Simulation summary

Ga$_3$Co$_2$Sr$_3$ in C2/m
functional: r²SCAN
volume per atom: 24.6 Å3/atom